{"compound": "amorphous In2O3", "system": "O atom (neighbours In at 2.07 Å (which has 5 O), In at 2.23 Å (5 O), In at 2.23 Å (5 O), In at 2.45 Å (6 O); 2.59 Å from the defect) at interstitial H (charge -1; as H on metal; nearest metals In at 1.8 Å, In at 1.9 Å, In at 2.8 Å, In at 2.9 Å and In at 3.5 Å)", "method": "HSE06 on r2SCAN geometries", "remark": "such values missed their lab check; a learned potential made the glass; usually not the lowest form at this charge", "quadrupole coupling C_Q of ¹⁷O [MHz]": 2.09, "field-gradient asymmetry η": 0.85}
{"compound": "low-cristobalite SiO2 (101) facet terminated by single silanols at 4.9/nm²", "system": "surface O atom (bonded to Si; accepting an H bond from N, accepting an H bond from O; 0.5 Å below the adsorbate-free surface's top heavy atom) beside reacted Hf(NEtMe)4 (turned into C12H34HfN4 (with H2 from the slab, on O)), coverage 0.61 per nm²", "method": "r2SCAN+rVV10", "remark": "other products may be lower", "bond length O-Si [Å]": 1.58, "hydrogen-bond length from H to its acceptor (accepted from O) [Å]": 1.70, "hydrogen-bond length from H to its acceptor (accepted from N) [Å]": 1.64}